First-principles data

* Ti4AlN3 (P63/mmc), Fe substituting for Ti (6-fold site), 4.17% Fe: r²SCAN+rVV10 (remark: doubtful: the moment doesn't fit the electron count, so bands are partly filled on this k-mesh) net spin moment of the cell 4.4 μB, largest spin moment on one atom 3.415 μB
* YLu2TaO7 (Cmcm), Cd substituting for Lu, 1 in 8: r²SCAN+D3(BJ)-ATM net spin moment of the cell 0.997 μB, largest spin moment on one atom 0.510 μB
* BaIn2Te4 (Cccm), Sb substituting for Te (site 1 of 2), 1 in 16: Hartree-Fock net spin moment of the cell 1 μB, largest spin moment on one atom 0.476 μB
* Fr$_2$ZnTe$_2$ (francium zinc telluride) (C2/c, no. 15), neutral interstitial H atom (H$_{\mathrm{i}}$), 30-atom simulation cell: GGA-PBEsol net spin moment of the cell 1 μB, largest spin moment on one atom 0.569 μB
* zinc aluminum selenide (P$\bar{4}$2m, no. 111), neutral Al monovacancy (V$_{\mathrm{Al}}$), 56-atom simulation cell: r2SCAN meta-GGA net spin moment of the cell 1 μB, largest spin moment on one atom 0.288 μB
* germanium diselenide (I$\bar{4}$2d, no. 122), Cr on the Ge site (Cr$_{\mathrm{Ge}}$), 1 out of 10: DFT-LDA net spin moment of the cell 2 μB, largest spin moment on one atom 1.872 μB
* KNiRhCl$_6$ (potassium nickel rhodium chloride) (P312, no. 149), neutral Ni self-interstitial (Ni$_{\mathrm{i}}$), 27-atom simulation cell: mBEEF net spin moment of the cell 6 μB, largest spin moment on one atom 1.548 μB
* V$_2$Ti$_2$O$_7$ (vanadium titanium oxide) (C2/m, no. 12), Nb on the Ti site (Nb$_{\mathrm{Ti}}$), 1 out of 6: r2SCAN meta-GGA net spin moment of the cell 13 μB, largest spin moment on one atom 1.884 μB
* scheelite scandium vanadate, neutral vanadium monovacancy (v$_{\mathrm{V}}$), 24-atom simulation cell: PBEsol+U net spin moment of the cell 4.999 μB, largest spin moment on one atom 0.795 μB
* SnGe$_2$C (P$\bar{6}$m2, no. 187), neutral C self-interstitial (C$_{\mathrm{i}}$), 32-atom simulation cell: HISS (remark: doubtful: the run may have ended in a false, metastable or unconverged electronic or spin state) net spin moment of the cell 0.500 μB
* stannite Cu$_2$CdSiTe$_4$ (I$\bar{4}$2m, no. 121), Ga on the Cd site (Ga$_{\mathrm{Cd}}$), 1 out of 4: TM (remark: doubtful) net spin moment of the cell 0.251 μB, largest spin moment on one atom 0.041 μB
* SrRuP$_2$O$_8$ (C2/m, no. 12), Ge on the P site (Ge$_{\mathrm{P}}$), 1 out of 6: r²SCAN+D3(BJ)-ATM net spin moment of the cell 7 μB, largest spin moment on one atom 1.429 μB
* LiTl2FeF6 (Fm-3m), neutral F interstitial, 30-atom cell: PBEsol+U net spin moment of the cell 14 μB, largest spin moment on one atom 4.233 μB
* BiInMn$_2$O$_6$ (bismuth indium manganese oxide) (R3, no. 146), Fe on the Mn site (Fe$_{\mathrm{Mn}}$) (site 1 of 2), 1 out of 8: r²SCAN+rVV10 net spin moment of the cell 33 μB, largest spin moment on one atom 3.994 μB
* inverse spinel nickel ferrite (Imma, no. 74), Co on the Ni site (Co$_{\mathrm{Ni}}$), 1 out of 4: r2SCAN meta-GGA net spin moment of the cell 45 μB, largest spin moment on one atom 4.004 μB
* Cd$_4$Zn$_4$Se$_7$Te (P3m1, no. 156), neutral Se monovacancy (V$_{\mathrm{Se}}$) (site 5 of 7), 48-atom simulation cell: GGA-PBEsol (remark: doubtful) net spin moment of the cell 0.104 μB, largest spin moment on one atom 0.009 μB